Relaxed structures from a DFT study of the aqueous cleavage of the Si-N bond of SiF3-NHSiH3 (a cluster model of silicon nitride) by two HF; 3 further explicit waters, its parts already together

They can include metastable forms and fragments. Learned potentials proposed many of the starting structures.

An intermediate (5 F, 12 H, 1 N, 3 O and 2 Si atoms, singlet), relaxed in B3LYP-D4 in a continuum of water:
23
pbc="F F F"
F 0.846 0.024 -0.484
Si -0.787 -0.585 -0.367
F -2.319 -1.224 -0.145
F -1.248 0.886 0.399
N -0.335 -1.2 1.45
Si 1.253 -0.721 2.167
F -1.593 -3.866 -1.966
F -1.152 0.068 -1.869
O 1.456 2.401 -1.263
O -0.228 -2.114 -1.006
O -0.67 3.317 -0.488
H -1.094 -0.89 2.068
H 1.254 -1.223 3.56
H 1.343 0.75 2.162
H 2.323 -1.375 1.394
H 0.64 -2.081 -1.432
H 2.203 2.758 -0.749
H 0.52 2.903 -0.944
H 1.328 1.446 -0.987
H -1.036 -3.122 -1.565
H -0.409 -2.225 1.443
H -1.056 2.47 -0.154
H -1.24 3.605 -1.221
